First-principles data

Task: estimate the r²SCAN result for Ni5AlPb2 (I4/mmm).
Answer: computed band gap 0.00 eV

Task: estimate the r²SCAN result for the Pb5HfSi4O15 (10-1) surface (P1) (remark: may be polar).
Answer: surface energy σ 0.62 J/m2

Q: What does r2SCAN+U give for CoMnO2 (Pna2_1)?
A: The maximum local moment m_max is 4.01 μB, the magnetization is 0.46 T and the energy of the lowest non-ferromagnetic order relative to the ferromagnetic state is -111 meV per magnetic atom.

Task: estimate the HSE06 result for Ta2O5 (C2/m).
Answer: computed band gap 3.93 eV
Experimentally, Ta2O5 (phase not stated) has a band gap of 3.9 eV.

Task: estimate the r2SCAN+rVV10 result for W8SnBi (P4/mmm).
Answer: mean atomic volume 18.3 A^3/atom

Task: estimate the r2SCAN+D4 result for Pt2GaGeSe8 (C2/m).
Answer: mean atomic volume 21.4 A^3/atom

Task: estimate the PBEsol result for Rh3In5AlTe (Fmm2).
Answer: magnetic moment 0.00 μB/atom

Q: What does B3LYP give for Bi5GaSi6O21 (C2)?
A: The magnetic moment is 0.00 μB/atom.

Q: What does r²SCAN give for the Hf4ZrC4 (310) surface (I4/m)?
A: The vacuum work function is 3.45 eV.

Task: estimate the r²SCAN result for MnNiSi (F-43m).
Answer: mean atomic volume 13.5 A^3/atom

Task: estimate the r²SCAN result for Ni5Pt3 (Cmmm).
Answer: magnetic moment 0.69 μB/atom

Q: What does r²SCAN give for the (0001) surface of Ga2Ti5O3 (P3m1)?
A: The surface energy σ is 0.03 J/m2.

Task: estimate the r²SCAN result for CsSrRu4As4 (Cmmm).
Answer: density ρ 7.01 g/cc, energy above the convex hull of competing phases 65 meV/atom, atomisation energy per atom 4.49 eV per atom and Fermi-level density of states 0.42 per eV per atom

Task: estimate the r²SCAN result for Mg3AsN (Imma).
Answer: enthalpy of formation -0.89 eV per atom

Task: estimate the r²SCAN result for Sc2O3 (R-3c).
Answer: density ρ 3.92 g/cc, energy above the convex hull of competing phases 37 meV/atom and atomisation energy per atom 7.14 eV per atom
When Sc2O3 (Ia-3) is measured, the cohesive energy is 7.07 eV per atom (heats of formation). When Sc2O3 (body-centred cubic, Ia-3) is measured, the density is 3.864 g/cm³.

Task: estimate the r2SCAN+rVV10 result for the (111) surface of In8As7PS32 (P-4).
Answer: surface energy σ 0.47 J/m2

Task: estimate the r2SCAN+U result for Mn2InSbO6 (R3).
Answer: magnetic moment 0.00 μB/atom

Q: What does r²SCAN give for Li2SrBr4 (P-1)?
A: The density ρ is 3.43 g/cc, the energy above the convex hull of competing phases is 25 meV/atom and the atomisation energy per atom is 3.48 eV per atom.

Q: What does r²SCAN give for Nb5Ge4 (P1)?
A: The enthalpy of formation is -0.41 eV per atom.

Task: estimate the r²SCAN result for the CsPd4As2 (0001) surface (R-3m) (slab: large).
Answer: hydrogen adsorption energy calculated with the r²SCAN functional 0.10 eV

Task: estimate the r²SCAN result for the LuY4Co4Al3 (023) surface (Cmcm).
Answer: vacuum work function 2.68 eV

Task: estimate the r²SCAN result for CsBC8 (P6_3/mmc).
Answer: magnetic moment 0.00 μB/atom

Q: What does r²SCAN give for a dilute Cu dopant in WRe2Co (Cmcm)?
A: The enthalpy of solution of Cu is 0.00 eV, the Cu dissolution enthalpy under solute-saturated conditions is 0.00 eV, the ΔV_rel(Cu) is 0.8 Å³ and the enthalpy of solution at saturation relative to that from the pure element is 0.00 eV.

Task: estimate the r2SCAN+rVV10 result for Ag2Hg4Ni3F30 (R-3).
Answer: enthalpy of formation -1.44 eV per atom